When interstitial Al in V2N (P-31m) is calculated with PBEsol on r2SCAN geometries (remark: not checked against measurements), the solution energy of Al relative to bulk Al is 5.38 eV. We ran HSE06 on r2SCAN geometries on an extra Sn atom in amorphous Al2O3 (charge +4, Fermi level at mid-gap, mean over cells' lowest sites) (remark: not checked against measurements; a learned potential made the glass) and found that its solution energy relative to a free Sn atom is 0.28 eV. When one Ar atom in normal-density amorphous SiO₂ generated by bond switching (lowest-energy interstitial site of one cell, centre 3.25 Å from the nearest pristine host atom, shortest contact with the host Ar···O 3.27 Å) is calculated with PBE0-D3(BJ) on r2SCAN+rVV10 geometries (remark: not checked against measurements; the glass is a bond-switching model), the ΔE_sol (free gas → dissolved state, negative if exothermic) is -0.25 eV. When one He atom in hydrogenated amorphous silicon carbon nitride (SiCN:H) with 39 at.% H (model composition Si₃₆N₂₂C₂₈H₅₄) (lowest-energy interstitial site of one cell, centre 3.08 Å from the nearest pristine host atom, shortest contact with the host He···H 3.09 Å) is calculated with PBE0-D3(BJ) on r2SCAN+rVV10 geometries (remark: not checked against measurements; the glass is a bond-switching model), the ΔE_sol (free gas → dissolved state, negative if exothermic) is -0.04 eV. When one He atom in a-SiBCN containing 8 at.% H (Si₂₈B₂₄N₅₄C₈H₁₀ cell) (lowest-energy interstitial site of one cell, centre 3.08 Å from the nearest pristine host atom, shortest contact with the host He···H 3.08 Å) is calculated with PBE0-D3(BJ) on r2SCAN+rVV10 geometries (remark: not checked against measurements; the glass is a bond-switching model), the ΔE_sol (free gas → dissolved state, negative if exothermic) is -0.05 eV. We ran PBEsol on r2SCAN geometries on Cu_N in TiN (Fm3̄m) (remark: not checked against measurements) and found that its heat of solution of copper (references: bulk Cu, N₂) is 6.21 eV. We ran PBEsol on rescaled r2SCAN geometries on Fᵢ in Pd₂Si (P6̄2m) (lowest-energy site, F coordinated by 1 Si, F from HF with H₂ released) (remark: not checked against measurements) and found that its heat of solution without zero-point correction is 2.12 eV and its ΔE_sol (with r2SCAN ZPE correction) is 2.06 eV. We ran optB86b-vdW on r2SCAN geometries on Auᵢ in HfN (Fm3̄m) (remark: not checked against measurements; it pushes an atom of N off its site) and found that its solution energy of Au relative to bulk Au is 10.35 eV. When interstitial Al in H-free amorphous SiOC at 9% C (q = +3 e, Fermi level in mid-gap, arithmetic mean over the global-minimum sites of the cells) is calculated with r2SCAN+rVV10 on r2SCAN geometries (remark: not checked against measurements; the glass is a bond-switching model), the solution energy relative to bulk Al is 3.00 eV and the solution energy relative to a free Al atom is -0.74 eV. We ran DFT-r2SCAN on an extra Ru atom in amorphous La2Si2O7 (charge +4, Fermi level at mid-gap, mean over cells' lowest sites) (remark: not checked against measurements; a learned potential made the glass) and found that its solution energy relative to bulk Ru is 4.93 eV and its solution energy relative to a free Ru atom is -1.34 eV. We ran RPBE on rescaled r2SCAN geometries on N at a vacancy trap on the Au sublattice of AuAl₂ (Fm3̄m) (N coordination: 4 Al, incl. E_f(V_Au) vs. elemental Au, N source: NH₃, H₂ released) (remark: not checked against measurements) and found that its heat of solution without zero-point correction is 3.12 eV and its ΔE_sol (with r2SCAN ZPE correction) is 2.69 eV. We ran rev-vdW-DF2 on r2SCAN+rVV10 geometries on one NO molecule in a-SiOCN containing 11 at.% H (Si₄₀O₄₀N₁₈C₁₀H₁₄ cell) (lowest-energy interstitial site of one cell, centre 3 Å from the nearest pristine host atom, shortest contact with the host O···H 2.45 Å) (remark: not checked against measurements; the glass is a bond-switching model; the search can miss sites where the gas takes an electron or reacts) and found that its ΔE_sol (free gas → dissolved state, negative if exothermic) is -0.35 eV. We ran PBEsol on r2SCAN geometries on Alᵢ in CoSi₂ (Fm3̄m) (remark: not checked against measurements) and found that its solution energy of Al relative to bulk Al is 0.97 eV. When one NH3 molecule in carbon-doped oxide (SiCOH) with two CH3 for every three Si (amorphous Si₂₇C₁₈O₄₅H₅₄ model) (deepest energy well in a single cell, centered 2.44 Å from the closest atom of the undisturbed matrix, with a closest H–H contact of 2.39 Å) is calculated with rev-vdW-DF2 on r2SCAN+rVV10 geometries (remark: not checked against measurements; the glass is a bond-switching model), the ΔE_sol (free gas → dissolved state, negative if exothermic) is -0.32 eV. We ran optB86b-vdW on r2SCAN geometries on W_Si in TaSi₂ (P6₂22) (remark: not checked against measurements) and found that its dissolution energy of W with elemental bulk W and Si as reference states is 2.49 eV. We ran PBEsol on rescaled r2SCAN geometries on C at a vacancy trap on the Si sublattice of Ni₂Si (Pnma) (C–Ni coordination number 6, E_f(V_Si) included, reference states: diamond and elemental Si) (remark: not checked against measurements) and found that its heat of solution without zero-point correction is 3.66 eV.